Calculated properties

Crystal, Symmetry, System, Method, Remark, Result
triclinic La3(BO3)S3, "P-1, triclinic", p-type conduction, r²SCAN + spin-orbit coupling, -, Seebeck coefficient α for a doping density of 1e+18/cm³ at room temperature 530 μV K⁻¹; Seebeck coefficient α for a doping density of 1e+19/cm³ at room temperature 335 μV K⁻¹; Seebeck coefficient α for a doping density of 1e+20/cm³ at room temperature 159 μV K⁻¹; Seebeck coefficient α for a doping density of 1e+21/cm³ at room temperature 38 μV K⁻¹
AlCl3, C2/m, holes, r²SCAN + spin-orbit coupling, -, Seebeck coefficient α for a doping density of 1e+18/cm³ at room temperature 606 μV K⁻¹; Seebeck coefficient α for a doping density of 1e+19/cm³ at room temperature 409 μV K⁻¹; Seebeck coefficient α for a doping density of 1e+20/cm³ at room temperature 231 μV K⁻¹; Seebeck coefficient α for a doping density of 1e+21/cm³ at room temperature 124 μV K⁻¹
BaCdS2, Pnma, holes, r²SCAN + spin-orbit coupling, -, Seebeck coefficient α for a doping density of 1e+18/cm³ at room temperature 603 μV K⁻¹; Seebeck coefficient α for a doping density of 1e+19/cm³ at room temperature 406 μV K⁻¹; Seebeck coefficient α for a doping density of 1e+20/cm³ at room temperature 219 μV K⁻¹; Seebeck coefficient α for a doping density of 1e+21/cm³ at room temperature 67 μV K⁻¹
C6H16O4SSn, P-1, holes, r²SCAN + spin-orbit coupling, "The holes are so heavy that they may hop rather than move in bands, which the calculation assumes", Seebeck coefficient α for a doping density of 1e+18/cm³ at room temperature 670 μV K⁻¹; Seebeck coefficient α for a doping density of 1e+19/cm³ at room temperature 472 μV K⁻¹; Seebeck coefficient α for a doping density of 1e+20/cm³ at room temperature 276 μV K⁻¹; Seebeck coefficient α for a doping density of 1e+21/cm³ at room temperature 96 μV K⁻¹
chalcopyrite cadmium tin diarsenide, -, n-type carriers, r²SCAN + spin-orbit coupling, "The undoped crystal's own electrons and holes change the coefficient by 10 μV/K or more up to 10¹⁸ per cm³ at 600 K and up to 10¹⁹ at 900 K, and the second set's often at heavier doping and lower temperature too. Those values hang on the gap, and on giving electrons and holes the same relaxation time. r2SCAN usually makes a gap too narrow. HSE06 gives these bands a gap of 0.25 eV", Seebeck coefficient α for a doping density of 1e+18/cm³ at room temperature -77 μV K⁻¹; Seebeck coefficient α for a doping density of 1e+19/cm³ at room temperature -34 μV K⁻¹
orthorhombic Y2Se2S, "Cmcm, orthorhombic", n-type carriers, HSE06 + spin-orbit coupling, -, Seebeck coefficient α for a doping density of 1e+18/cm³ at room temperature -420 μV K⁻¹; Seebeck coefficient α for a doping density of 1e+19/cm³ at room temperature -228 μV K⁻¹; Seebeck coefficient α for a doping density of 1e+20/cm³ at room temperature -76 μV K⁻¹
trigonal Pb3Ga3Ge2SbO14, "P321, trigonal", n-type carriers, HSE06 + spin-orbit coupling, -, Seebeck coefficient α for a doping density of 1e+18/cm³ at room temperature -416 μV K⁻¹; Seebeck coefficient α for a doping density of 1e+19/cm³ at room temperature -225 μV K⁻¹; Seebeck coefficient α for a doping density of 1e+20/cm³ at room temperature -75 μV K⁻¹
InAsSe3, Cmc21, electrons, HSE06 + spin-orbit coupling, -, Seebeck coefficient α for a doping density of 1e+18/cm³ at room temperature -330 μV K⁻¹; Seebeck coefficient α for a doping density of 1e+19/cm³ at room temperature -163 μV K⁻¹; Seebeck coefficient α for a doping density of 1e+20/cm³ at room temperature -85 μV K⁻¹; Seebeck coefficient α for a doping density of 1e+21/cm³ at room temperature -41 μV K⁻¹
monoclinic lithium monophosphide (LiP), "P2_1/c, monoclinic", n-type carriers, HSE06 + spin-orbit coupling, -, Seebeck coefficient α for a doping density of 1e+18/cm³ at room temperature -430 μV K⁻¹; Seebeck coefficient α for a doping density of 1e+19/cm³ at room temperature -239 μV K⁻¹; Seebeck coefficient α for a doping density of 1e+20/cm³ at room temperature -92 μV K⁻¹; Seebeck coefficient α for a doping density of 1e+21/cm³ at room temperature -50 μV K⁻¹
KLaGeS4, P21, electrons, HSE06 + spin-orbit coupling, -, Seebeck coefficient α for a doping density of 1e+18/cm³ at room temperature -551 μV K⁻¹; Seebeck coefficient α for a doping density of 1e+19/cm³ at room temperature -353 μV K⁻¹; Seebeck coefficient α for a doping density of 1e+20/cm³ at room temperature -165 μV K⁻¹; Seebeck coefficient α for a doping density of 1e+21/cm³ at room temperature -46 μV K⁻¹
tetragonal RbAl(NH2)4, "P4/n, tetragonal", p-type conduction, r²SCAN + spin-orbit coupling, "The holes are so heavy that they may hop rather than move in bands, which the calculation assumes", Seebeck coefficient α for a doping density of 1e+18/cm³ at room temperature 761 μV K⁻¹; Seebeck coefficient α for a doping density of 1e+19/cm³ at room temperature 563 μV K⁻¹; Seebeck coefficient α for a doping density of 1e+20/cm³ at room temperature 364 μV K⁻¹; Seebeck coefficient α for a doping density of 1e+21/cm³ at room temperature 166 μV K⁻¹
tetragonal Hf3Ni4Sb4, "I-42m, tetragonal", p-type conduction, r²SCAN + spin-orbit coupling, "The undoped crystal's own electrons and holes change the coefficient by 10 μV/K or more up to 10¹⁸ per cm³ at 600 K and up to 10¹⁹ at 900 K, and the second set's often at heavier doping and lower temperature too. Those values, of which some even have their sign reversed, hang on the gap, and on giving electrons and holes the same relaxation time. HSE06 gives these bands a gap of 0.84 eV", Seebeck coefficient α for a doping density of 1e+18/cm³ at room temperature 648 μV K⁻¹; Seebeck coefficient α for a doping density of 1e+19/cm³ at room temperature 450 μV K⁻¹; Seebeck coefficient α for a doping density of 1e+20/cm³ at room temperature 256 μV K⁻¹; Seebeck coefficient α for a doping density of 1e+21/cm³ at room temperature 88 μV K⁻¹